Simulation summary

| formula | symmetry | system | theory | remark | nuclear quadrupole coupling constant (NQCC) of gallium-69 [MHz] | Voronoi spin population of the atom [electrons] |
|---|---|---|---|---|---|---|
| wurtzite gallium nitride | P63mc | Si–vacancy complex (Si_{Ga}–V_{Ga}), charge +1, spin 3/2, about C1 symmetry, nucleus: Ga with 4 N at 1.93 to 1.94 Å, 1.94 Å from the atom with the most spin | DD-PBE0 on HSE06 geometries | a state with opposed spins is lower; the ground state is unsure | 10.6 | -0.002 |